DFT results

Calculations on tetragonal IrLaSiP (space group No. 129) with vdW-DF2 yield a density of states within about 0.4 eV of the Fermi level of 0.344 states/eV per atom.

With DFT (PBEsol), we obtain for Sn substituting for Pb (site 1 of 4) in Pb7S5Se2 (space group C2/m) (1 in 21) a calculated gap between filled and empty levels of 0.114 eV.